Simulation summary

Mg2Zn2InNS4 (space group No. 29), carriers: electrons by DFT-HSE06 => minimum eigenvalue of the electron effective mass tensor at the HSE06 level 0.18 m_0, assured electron density-of-states effective mass (HSE06) 0.36 m_0, electron Fermi-surface complexity factor calculated with the HSE06 hybrid functional 1.3, assured electron complexity factor (HSE06) 1.3, smallest HSE06-calculated vertical energy difference between the electron band and the next band near the CB edge 1.78 eV, min[E_CB2(k) − E_CB1(k)] for k near the CBM (HSE06, up to 5 eV) 1.78 eV
In4GaN5 (space group P21), carriers: electrons by DFT-HSE06 => minimum eigenvalue of the electron effective mass tensor at the HSE06 level 0.09 m_0, HSE06 electron effective mass along the heaviest direction 0.10 m_0, assured electron density-of-states effective mass (HSE06) 0.09 m_0, electron Fermi-surface complexity factor calculated with the HSE06 hybrid functional 0.9, assured electron complexity factor (HSE06) 0.9, smallest HSE06-calculated vertical energy difference between the electron band and the next band near the CB edge 2.36 eV
TlInTeO6 (space group No. 150), carriers: electrons by DFT-HSE06 => minimum eigenvalue of the electron effective mass tensor at the HSE06 level 0.20 m_0, HSE06 electron effective mass along the heaviest direction 0.23 m_0, assured electron density-of-states effective mass (HSE06) 0.21 m_0, electron Fermi-surface complexity factor calculated with the HSE06 hybrid functional 1, assured electron complexity factor (HSE06) 1, min[E_CB2(k) − E_CB1(k)] for k near the CBM (HSE06, up to 5 eV) 3.40 eV